DFT results

Q: What does B2GP-PLYP-D3(BJ)//ωB97X-D3(BJ) give for the reaction FeS2(g) + e⁻ → FeS(g) + S⁻(g) (remark: not checked against measurements; a ground state's spin is unsure)?
A: The 0 K thermochemical threshold energy is 0.81 eV.

Task: estimate the PBE0-D3(BJ)//ωB97X-D3(BJ) result for the gas-phase dissociative ionization e⁻ + Sn(CH2tBu)Cl3 → SnCl3 + CH2tBu⁺ (rearranged) + 2 e⁻ (remark: not checked against measurements).
Answer: 0 K thermochemical threshold energy 9.19 eV